DFT results

Calculations on ZrPdCu in I4mm with LDA yield a density of states within about 0.2 eV of the Fermi level of 0.511 states/eV per atom and a mean Fermi velocity of 4.174 10⁵ m/s. Calculations on NiPtAl2 in P4/mmm with r2SCAN yield a density of states within about 0.2 eV of the Fermi level of 0.405 states/eV per atom and a mean Fermi velocity of 6.748 10⁵ m/s. Calculations on CoGaScZn in F$\bar{4}$3m, no. 216 with PBEsol yield a density of states within about 0.2 eV of the Fermi level of 0.710 states/eV per atom, a mean Fermi velocity of 3.505 10⁵ m/s, a shear modulus (Hill average) of 35.94 GPa, a Young's modulus (Hill average) of 98.49 GPa, an elastic constant C11 of 149.4 GPa and an elastic constant C12 of 115.2 GPa. Calculations on IrSrTa in P4/nmm, no. 129 with MS-B86bl yield a density of states within about 0.2 eV of the Fermi level of 0.665 states/eV per atom. Calculations on AgHfMoTi in P4mm, no. 99 with PBEsol yield a density of states within about 0.2 eV of the Fermi level of 0.804 states/eV per atom, a mean Fermi velocity of 3.734 10⁵ m/s, a shear modulus (Hill average) of 45.39 GPa, a Young's modulus (Hill average) of 123.2 GPa, an elastic constant C11 of 231.1 GPa and an elastic constant C12 of 115.9 GPa. Calculations on BaCu$_2$Si$_2$Sr in P$\bar{3}$m1, no. 164 (at the lattice parameters of BaCaCu$_2$Si$_2$) with HISS yield a density of states within about 0.2 eV of the Fermi level of 0.609 states/eV per atom. Calculations on Ta2GaGe in R3m with HSE06 yield a density of states within about 0.2 eV of the Fermi level of 0.501 states/eV per atom and a mean Fermi velocity of 6.117 10⁵ m/s. Calculations on NiPtV in P$\bar{6}$m2, no. 187 with PBEsol yield a density of states within about 0.2 eV of the Fermi level of 0.709 states/eV per atom and a mean Fermi velocity of 4.223 10⁵ m/s. Calculations on Ta4Cr in R-3m with WC yield a density of states within about 0.2 eV of the Fermi level of 1.162 states/eV per atom. With WC, we obtain for AlGa$_4$Pt$_2$Sr in Amm2, no. 38 a density of states within about 0.2 eV of the Fermi level of 0.373 states/eV per atom. With SOGGA11, we obtain for PbVZr in I4/mmm, no. 139 a density of states within about 0.2 eV of the Fermi level of 0.742 states/eV per atom. With LDA, we obtain for GaMgZn in I4mm, no. 107 a density of states within about 0.2 eV of the Fermi level of 0.327 states/eV per atom and a mean Fermi velocity of 12.64 10⁵ m/s. With rVV10, we obtain for ordered In$_2$S$_{0.5}$Se$_{0.5}$ in C2/m, no. 12 a density of states within about 0.2 eV of the Fermi level of 0.262 states/eV per atom, a shear modulus (Hill average) of 12.52 GPa, a Young's modulus (Hill average) of 32.33 GPa, a Poisson's ratio (Hill average) of 0.291, a longitudinal speed of sound in a polycrystal of 2.779 km/s and a transverse speed of sound in a polycrystal of 1.509 km/s. Calculations on Cu$_5$Ni in P2/m, no. 10 with HISS yield a density of states within about 0.2 eV of the Fermi level of 0.234 states/eV per atom. Calculations on Al$_2$Co$_3$Ge$_2$ in Immm, no. 71 (at the lattice parameters of Co$_3$Ga$_2$Ge$_2$) with r²SCAN+rVV10 yield a density of states within about 0.2 eV of the Fermi level of 0.426 states/eV per atom. Calculations on FeHf$_2$MnRu$_4$ in I4/mmm, no. 139 with r²SCAN+rVV10 yield a density of states within about 0.2 eV of the Fermi level of 0.533 states/eV per atom, a spin polarisation near the Fermi level of 65.44 % and a largest spin moment on one atom of 3.711 μB. Calculations on AlCaCu in P$\bar{6}$m2, no. 187 with HSE06 yield a density of states within about 0.2 eV of the Fermi level of 0.509 states/eV per atom and a mean Fermi velocity of 7.744 10⁵ m/s. With rMS-RPBEl, we obtain for SnGe3 in R3m a density of states within about 0.2 eV of the Fermi level of 0.046 states/eV per atom. Calculations on HfSn$_2$Te$_6$ in P$\bar{3}$m1, no. 164 (+2% biaxial strain parallel to (0001), zero out-of-plane strain) with r²SCAN+SOC yield a density of states within about 0.2 eV of the Fermi level of 0.224 states/eV per atom. With HSE12, we obtain for NbAs in P-6m2 a density of states within about 0.2 eV of the Fermi level of 0.134 states/eV per atom. With SCAN, we obtain for Ge$_2$Ni$_2$PdTa in P4mm, no. 99 a density of states within about 0.2 eV of the Fermi level of 0.483 states/eV per atom, a spin polarisation near the Fermi level of -14.69 % and a largest spin moment on one atom of 0.314 μB. Calculations on fluorite-type PtSn$_2$ in Fm$\bar{3}$m, no. 225 with optB88-vdW yield a density of states within about 0.2 eV of the Fermi level of 0.392 states/eV per atom and a mean Fermi velocity of 8.658 10⁵ m/s. With LDA (VWN), we obtain for HfRuRhGa in F-43m (+1.5% biaxial strain in the (001) plane) a density of states within about 0.2 eV of the Fermi level of 0.111 states/eV per atom. Calculations on AsCuTe in Pmn2$_1$, no. 31 with PBEsol yield a density of states within about 0.2 eV of the Fermi level of 0.400 states/eV per atom, a shear modulus (Hill average) of 23.09 GPa, a Young's modulus (Hill average) of 63.15 GPa, a Drude plasma energy (mean over directions) of 4.447 eV, a resistivity times mean free path, ρλ (mean over directions) of 16.59 10⁻¹⁶ Ω m² and a Poisson's ratio (Hill average) of 0.368. With MGGAC, we obtain for ordered Ge$_{0.75}$Sn$_{0.25}$Te in I$\bar{4}$2m, no. 121 (at the lattice parameters of Cd$_3$SnTe$_4$) a density of states within about 0.2 eV of the Fermi level of 0.200 states/eV per atom. With LDA, we obtain for MgNiIn in I4mm (on the lattice of MgPtIn) a density of states within about 0.2 eV of the Fermi level of 0.442 states/eV per atom and a mean Fermi velocity of 6.412 10⁵ m/s. Calculations on Sr2Li2CoO2S2 in I4/mmm (+1.5% uniaxial strain along [001], other dimensions held) with LDA yield a density of states within about 0.2 eV of the Fermi level of 0.349 states/eV per atom, a spin polarisation near the Fermi level of -68.82 % and a largest spin moment on one atom of 1.585 μB. With r2SCAN, we obtain for Ca$_2$RuZn$_3$ in R$\bar{3}$m, no. 166 a density of states within about 0.2 eV of the Fermi level of 0.468 states/eV per atom, a Drude plasma energy (mean over directions) of 3.199 eV, a Drude plasma energy (in the basal plane) of 2.991 eV, a Drude plasma energy (along c) of 3.578 eV, a resistivity times mean free path, ρλ (mean over directions) of 21.56 10⁻¹⁶ Ω m² and a resistivity times mean free path, ρλ (in the basal plane) of 24.52 10⁻¹⁶ Ω m². With rMS-RPBEl, we obtain for S$_2$V in R$\bar{3}$m, no. 166 (at the lattice parameters of NbS$_2$) a density of states within about 0.2 eV of the Fermi level of 0.380 states/eV per atom, a mean Fermi velocity of 1.238 10⁵ m/s, a spin polarisation near the Fermi level of 98.14 % and a largest spin moment on one atom of 1.220 μB. Calculations on AgAsCl$_6$Rb in C2, no. 5 with LDA (remark: doubtful: the average over energy may be far from the value at the Fermi level itself, and can even change the other way) yield a density of states within about 0.2 eV of the Fermi level of 0.573 states/eV per atom. With HSE12s, we obtain for CaSbZr in P4/nmm, no. 129 a density of states within about 0.2 eV of the Fermi level of 0.261 states/eV per atom. With LAK, we obtain for Ca$_2$PdSi in Amm2, no. 38 a density of states within about 0.2 eV of the Fermi level of 0.516 states/eV per atom and a mean Fermi velocity of 4.290 10⁵ m/s.